{"compound": "Sr2CaBi2", "space_group": "P-3m1, trigonal", "system": "(0001) face, Sr termination above Bi, from the bulk band edges", "method": "r²SCAN+rVV10", "IP [eV]": 2.9}
{"compound": "Ba2SnS3F2", "space_group": "Pnma, orthorhombic", "system": "(111) face, a half-occupied layer of S termination above a half-occupied layer of S, a half-occupied layer of Sn, a half-occupied layer of S and Sn, from the bulk band edges", "method": "DFT-HSE06", "IP [eV]": 6.6}
{"compound": "SiSeS", "space_group": "C2/m", "system": "(100) surface, ending in Se over S, from the bulk band edges", "method": "r²SCAN+rVV10", "IP [eV]": 6.1}
{"compound": "cubic Rb2Se", "system": "(331) face, Rb termination above Se, from the bulk band edges", "method": "r²SCAN+rVV10", "IP [eV]": 3.6}
{"compound": "Ba3SrCa2Te6", "space_group": "C2/m, monoclinic", "system": "(512) face, BaCaTe2 (out of Ba3SrCa2Te6) termination above Ba3SrCa2Te6, from the bulk band edges", "method": "r²SCAN+rVV10", "IP [eV]": 4.5}
{"compound": "YAlSe3", "space_group": "Pm, monoclinic", "system": "(20-1) face, AlSe (out of AlSe2) termination above Se, from the bulk band edges", "method": "r²SCAN+rVV10", "IP [eV]": 6.4}
{"compound": "In4Se3S", "space_group": "Pmn21", "system": "(010) surface, ending in 2 In over 2 Se, from the bulk band edges", "method": "DFT-HSE06", "IP [eV]": 5.2}
{"compound": "chalcopyrite CuInTe2", "system": "(101) face, Cu termination above Te, from the bulk band edges", "method": "r²SCAN+rVV10", "IP [eV]": 4.8}
{"compound": "Ba4MnSn3O12", "space_group": "Im-3m, cubic", "system": "(110) face, a half-occupied layer of O termination above Ba2Sn2O2, from the bulk band edges", "method": "DFT-HSE06", "IP [eV]": 7.5}
{"compound": "Ag3VSe3S", "space_group": "R3m, rhombohedral", "system": "(0001) face, V termination above 3 Se, from the bulk band edges", "method": "r²SCAN+rVV10", "IP [eV]": 4.9}
{"compound": "Ni5O8", "space_group": "C2/m, monoclinic", "system": "(110) face, O termination above O, from the bulk band edges", "method": "r²SCAN+U", "IP [eV]": 6.1}
{"compound": "BiNiO3", "space_group": "P2_1/m, monoclinic", "system": "(110) face, O termination above O and 2 Ni, from the bulk band edges", "method": "DFT-HSE06", "IP [eV]": 7.4}
{"compound": "Ag2GaAlTe4", "space_group": "I-4", "system": "(101) surface, ending in Te over Al, from the bulk band edges", "method": "r²SCAN+rVV10", "IP [eV]": 5.3}
{"compound": "LiTbO2", "space_group": "Pnma, orthorhombic", "system": "(100) face, O termination above Li, from the bulk band edges", "method": "DFT-r2SCAN", "remark": "4f levels left out", "IP [eV]": 6.3}
{"compound": "RhF3", "space_group": "R-3c, rhombohedral", "system": "(10-11) face, a half-occupied layer of Rh termination above F, from the bulk band edges", "method": "DFT-r2SCAN", "IP [eV]": 6.5}
{"compound": "Cs3Bi2Br9", "space_group": "P-3m1, trigonal", "system": "(0001) face, CsBr3 termination above Bi, from the bulk band edges", "method": "DFT-HSE06", "IP [eV]": 6.5}